Simulation summary

[r2SCAN+rVV10] clean molybdenum (110) surface, reaction ZnEt* → Zn* + Et* (further dissociation; following ZnEt2 → ZnEt* + Et*; the grafted Zn is bonded to three Mo of the surface), A = 1.12 nm² per surface cell: TS bond length of the Zn–C bond that is cleaved = 2.21 Å, lower bound on ν_imag at the transition state = 81 cm-1